DFT results

With r2SCAN, we obtain for Li4RhSbO6 in C2 a specific heat at constant volume at 298 K of 0.649 J/(g K).
With r2SCAN, we obtain for parawollastonite (monocalcium silicate) a specific heat at constant volume at 298 K of 0.730 J/(g K).
Calculations on MoO(PO4) in P4/n with r2SCAN+U+rVV10 yield a specific heat at constant volume at 298 K of 0.545 J/(g K).
Calculations on tetragonal BaZnTiSe₄ in P4/nbm with r2SCAN+rVV10 yield a specific heat at constant volume at 298 K of 0.291 J/(g K).